First-principles data

[r2SCAN] Sr0.25Ba0.75NbO3 in Pm-3m, substitutionally disordered alloy: alloy mixing energy E_mix = 0.7 meV/atom, Ω (regular solution model) = 0.019 eV per shared site, D_calc = 6.48 g cm⁻³, deviation from Vegard's law, (V − V_Vegard)/V_Vegard = 0.0 %
[r2SCAN] Ni0.233Rh0.767Al in Pm-3m, random alloy: alloy mixing energy E_mix = 25.3 meV/atom, Ω (regular solution model) = 0.283 eV per shared site, D_calc = 7.68 g cm⁻³, deviation from Vegard's law, (V − V_Vegard)/V_Vegard = 0.6 %
[r2SCAN] Al0.5Y0.5B2 in P6/mmm, substitutionally disordered alloy (remark: The cell didn't keep the structure that is given, since its atoms moved up to 0.9 Å from their sites, so its values are those of a distorted form): alloy mixing energy E_mix = 57.1 meV/atom, Ω (regular solution model) = 0.685 eV per shared site, D_calc = 4.05 g cm⁻³, deviation from Vegard's law, (V − V_Vegard)/V_Vegard = 6.7 %
[r2SCAN] Al0.883Ga0.117N in P63mc, random alloy: alloy mixing energy E_mix = 1.8 meV/atom, Ω (regular solution model) = 0.035 eV per shared site, D_calc = 3.63 g cm⁻³, deviation from Vegard's law, (V − V_Vegard)/V_Vegard = 0.0 %
[r2SCAN] Ti0.25V0.75Al3 in I4/mmm, random alloy: alloy mixing energy E_mix = 6.5 meV/atom, Ω (regular solution model) = 0.138 eV per shared site, D_calc = 3.69 g cm⁻³, deviation from Vegard's law, (V − V_Vegard)/V_Vegard = 0.0 %
[r2SCAN] Hf0.733Sm0.267N in Fm-3m, substitutionally disordered alloy: alloy mixing energy E_mix = 25.7 meV/atom, Ω (regular solution model) = 0.263 eV per shared site, D_calc = 12.18 g cm⁻³, deviation from Vegard's law, (V − V_Vegard)/V_Vegard = -0.7 %
[r2SCAN+rVV10] SnTe0.733Sb0.267 in Fm-3m, random alloy: alloy mixing energy E_mix = 17.7 meV/atom, Ω (regular solution model) = 0.181 eV per shared site, D_calc = 6.67 g cm⁻³, deviation from Vegard's law, (V − V_Vegard)/V_Vegard = -1.0 %
[r2SCAN+rVV10] Mo0.5Nb0.5Se2 in R3m, substitutionally disordered alloy: alloy mixing energy E_mix = 9.6 meV/atom, Ω (regular solution model) = 0.116 eV per shared site, spin magnetisation per atom = 0.01 μ_B/atom, D_calc = 6.56 g cm⁻³, deviation from Vegard's law, (V − V_Vegard)/V_Vegard = -1.3 %
[r2SCAN+rVV10] Ge0.733In0.267Te in Fm-3m, substitutionally disordered alloy (remark: The cell didn't keep the structure that is given, since the atoms of one kind of site moved 0.13 Å together, so its values are those of a distorted form): alloy mixing energy E_mix = 3.1 meV/atom, Ω (regular solution model) = 0.032 eV per shared site, D_calc = 6.32 g cm⁻³, deviation from Vegard's law, (V − V_Vegard)/V_Vegard = 2.6 %
[r2SCAN] Mn0.5Hf0.5CoGe in Pnma, substitutionally disordered alloy: alloy mixing energy E_mix = 26.4 meV/atom, Ω (regular solution model) = 0.316 eV per shared site, spin magnetisation per atom = 0.84 μ_B/atom, D_calc = 9.63 g cm⁻³, deviation from Vegard's law, (V − V_Vegard)/V_Vegard = 1.8 %
[r2SCAN] Sc1.25Zr3.75Sn3 in P6_3/mcm, substitutionally disordered alloy: alloy mixing energy E_mix = 9.1 meV/atom, Ω (regular solution model) = 0.077 eV per shared site, D_calc = 6.85 g cm⁻³, deviation from Vegard's law, (V − V_Vegard)/V_Vegard = -0.3 %
[r2SCAN] Co2Fe0.75Ta0.25Ga in Fm-3m, substitutionally disordered alloy: alloy mixing energy E_mix = 20.9 meV/atom, Ω (regular solution model) = 0.445 eV per shared site, spin magnetisation per atom = 1.07 μ_B/atom, D_calc = 9.65 g cm⁻³, deviation from Vegard's law, (V − V_Vegard)/V_Vegard = 0.4 %
[r2SCAN+rVV10] Pb0.733La0.267Se in Fm-3m, substitutionally disordered alloy (remark: The cell didn't keep the structure that is given, since its atoms moved up to 0.9 Å from their sites and it was strained by 5%, so its values are those of a distorted form): alloy mixing energy E_mix = 20.0 meV/atom, Ω (regular solution model) = 0.205 eV per shared site, D_calc = 7.42 g cm⁻³, deviation from Vegard's law, (V − V_Vegard)/V_Vegard = 4.9 %
[r2SCAN] Nb0.25Al0.75B2 in P6/mmm, substitutionally disordered alloy: alloy mixing energy E_mix = 17.6 meV/atom, Ω (regular solution model) = 0.282 eV per shared site, D_calc = 4.16 g cm⁻³, deviation from Vegard's law, (V − V_Vegard)/V_Vegard = 0.3 %
[r2SCAN+rVV10] Ge0.938Mg0.062Se in Pnma, random alloy: alloy mixing energy E_mix = 26.6 meV/atom, Ω (regular solution model) = 0.908 eV per shared site, D_calc = 5.23 g cm⁻³, deviation from Vegard's law, (V − V_Vegard)/V_Vegard = 0.6 %
[r2SCAN+U] CaV0.25Fe0.75O3 in Pnma, random alloy: alloy mixing energy E_mix = -46.3 meV/atom, Ω (regular solution model) = -1.234 eV per shared site, spin magnetisation per atom = 0.65 μ_B/atom, D_calc = 4.35 g cm⁻³, deviation from Vegard's law, (V − V_Vegard)/V_Vegard = 1.5 %
[r2SCAN+rVV10] BN0.964Sb0.036 in P2_1/m, substitutionally disordered alloy (remark: The cell didn't keep the structure that is given, since its atoms moved up to 2.7 Å from their sites and it was strained by 63%, so its values are those of a distorted form): alloy mixing energy E_mix = 61.8 meV/atom, Ω (regular solution model) = 3.588 eV per shared site, D_calc = 2.36 g cm⁻³, deviation from Vegard's law, (V − V_Vegard)/V_Vegard = 56.8 %
[r2SCAN+rVV10] HfSe1.125S1.875 in P2_1/m, substitutionally disordered alloy: alloy mixing energy E_mix = 10.1 meV/atom, Ω (regular solution model) = 0.058 eV per shared site, D_calc = 6.25 g cm⁻³, deviation from Vegard's law, (V − V_Vegard)/V_Vegard = 0.7 %
[r2SCAN] In2SiGeO7 in C2/m, substitutionally disordered alloy: alloy mixing energy E_mix = 4.1 meV/atom, Ω (regular solution model) = 0.090 eV per shared site, D_calc = 5.36 g cm⁻³, deviation from Vegard's law, (V − V_Vegard)/V_Vegard = -0.1 %
[r2SCAN] Al0.733Mn0.267As in F-43m, substitutionally disordered alloy: alloy mixing energy E_mix = 32.0 meV/atom, Ω (regular solution model) = 0.327 eV per shared site, spin magnetisation per atom = 0.53 μ_B/atom, D_calc = 3.94 g cm⁻³, deviation from Vegard's law, (V − V_Vegard)/V_Vegard = 0.1 %
[r2SCAN] LaCuRhSi2 in I4/mmm, substitutionally disordered alloy: alloy mixing energy E_mix = 39.3 meV/atom, Ω (regular solution model) = 0.393 eV per shared site, D_calc = 6.91 g cm⁻³, deviation from Vegard's law, (V − V_Vegard)/V_Vegard = 0.2 %
[r2SCAN+U] YV0.5Al0.5O3 in Pnma, substitutionally disordered alloy: alloy mixing energy E_mix = 9.9 meV/atom, Ω (regular solution model) = 0.198 eV per shared site, spin magnetisation per atom = 0.20 μ_B/atom, D_calc = 5.43 g cm⁻³, deviation from Vegard's law, (V − V_Vegard)/V_Vegard = 0.2 %
[r2SCAN] V3Si0.25Sn0.75 in Pm-3n, substitutionally disordered alloy: alloy mixing energy E_mix = 23.1 meV/atom, Ω (regular solution model) = 0.492 eV per shared site, spin magnetisation per atom = 0.00 μ_B/atom, D_calc = 6.94 g cm⁻³, deviation from Vegard's law, (V − V_Vegard)/V_Vegard = -1.2 %
[r2SCAN+rVV10] As0.733Sb1.267Te3 in R-3m, random alloy: alloy mixing energy E_mix = 8.0 meV/atom, Ω (regular solution model) = 0.086 eV per shared site, D_calc = 6.26 g cm⁻³, deviation from Vegard's law, (V − V_Vegard)/V_Vegard = 0.8 %